Simulation summary

Formula, Space group, Case, Theory, Remark, Result
Ga2 S1 Se1 Te1, "Cc, #9", -, BLYP, -, hole effective mass (harmonic mean over directions) 0.934 m_e
C1 N4 Si2, "Aea2, #41", -2.4% uniaxial deformation along [100], GFN1-xTB (tight binding), -, V/N 14.2 Å³ per atom
S3 Se7 Ti1 Zr4, "P3m1, #156", -, r2SCAN+rVV10, -, formation energy -1.60 eV atom⁻¹
F6 Li1 Rb1 Zn1, "P312, #149", +0.75% uniaxial deformation along [0001], PET-OMAD-S (machine-learned potential), without LO-TO splitting, highest optical phonon frequency at Γ 470 cm^-1